Computed values

[r2SCAN+rVV10] BiSb3Te6 (R-3m, rhombohedral): E_form = -0.17 eV per atom
[r2SCAN meta-GGA] D022 hafnium trialuminide: E_form = -0.42 eV per atom